[DD-PBE0 on HSE06 geometries] alpha-Al₂O₃, lanthanum-copper pair (La(Al)–Cuᵢ), charge +3, spin 1, about C1 symmetry, nucleus: Al with 6 O at 1.80 to 1.98 Å and 1 Cu at 2.27 Å, 2.27 Å from the atom with the most spin (remark: the isotropic part lacks core polarization): isotropic component of the aluminum-27 hyperfine interaction = -6.45 MHz, ²⁷Al anisotropic hyperfine constant b (A∥ = a + 2b) = 0.63 MHz